According to DFT-PBEsol, a neutral W vacancy in WPd6Zn [P4/mmm] (32-atom cell, from the pure elements) has a formation energy E_f of 1.4 eV. At the PET-OMat-S (machine-learned potential) level, the (001) surface of NiCo₂ [I4₁/amd] (15.5 Å film) shows a surface energy of 2.5 J/m2.